First-principles data

Task: estimate the r2SCAN+rVV10 result for a free-standing (211) slab of antipolar orthorhombic (Pbca) HfO2 with 5 cation layers (indexed on a 10.0 × 5.2 × 5.0 Å cell, bare) (remark: not checked against measurements).
Answer: ECoN in cation layer 1 from the surface (mean of both sides) 5.7, ECoN in cation layer 2 from the surface (mean of both sides) 6.9 and ECoN in cation layer 3 from the surface (mean of both sides) 6.9

Q: What does r2SCAN+rVV10 give for a t-ZrO2 (001) slab in vacuum (P42/nmc, 8 cation layers) (indexed on a 3.6 × 3.6 × 5.2 Å cell, with 2 H2O taken up on each face per 26 Å² cell) (remark: not checked against measurements; it may have no barrier to the lower form; only metastable)?
A: The ECoN in cation layer 1 from the surface (mean of both sides) is 7.5, the ECoN in cation layer 2 from the surface (mean of both sides) is 6.9, the ECoN in cation layer 3 from the surface (mean of both sides) is 7.1 and the ECoN in cation layer 4 from the surface (mean of both sides) is 6.9.

Task: estimate the r2SCAN+rVV10 result for a substrate-free Hf0.5Zr0.5O2 film with a thickness of 8 cation layers, cut parallel to the (110) plane of the polar Pca21 crystal (polar axis c, Hf and Zr in alternate planes, 1×2 cell, bare) (remark: not checked against measurements).
Answer: ECoN in cation layer 1 from the surface (mean of both sides) 5.3, ECoN in cation layer 2 from the surface (mean of both sides) 6.6, ECoN in cation layer 3 from the surface (mean of both sides) 6.9 and ECoN in cation layer 4 from the surface (mean of both sides) 6.8

Task: estimate the r2SCAN+rVV10 result for a (210)-cut slab of B1-MgO (Fm-3m) with 19 cationic layers and vacuum on both sides (bare) (remark: not checked against measurements).
Answer: ECoN in cation layer 1 from the surface (mean of both sides) 3.9, ECoN in cation layer 2 from the surface (mean of both sides) 4.9, ECoN in cation layer 3 from the surface (mean of both sides) 5.8, ECoN in cation layer 4 from the surface (mean of both sides) 6.0, ECoN in cation layer 5 from the surface (mean of both sides) 6.0 and ECoN in cation layer 6 from the surface (mean of both sides) 6.0

Q: What does r2SCAN+rVV10 give for a free-standing (112) film of 3 cation layers cut from anatase (I41/amd) TiO2 (bare) (remark: not checked against measurements)?
A: The ECoN in cation layer 1 from the surface (mean of both sides) is 4.2 and the ECoN in cation layer 2 from the surface (mean of both sides) is 5.9.

Task: estimate the r2SCAN+rVV10 result for a free-standing fluorite (Fm-3m) CeO2(110) slab with 9 cation layers (bare) (remark: not checked against measurements).
Answer: ECoN in cation layer 1 from the surface (mean of both sides) 5.9, ECoN in cation layer 2 from the surface (mean of both sides) 7.9, ECoN in cation layer 3 from the surface (mean of both sides) 8.0, ECoN in cation layer 4 from the surface (mean of both sides) 8.0 and ECoN in cation layer 5 from the surface (mean of both sides) 8.0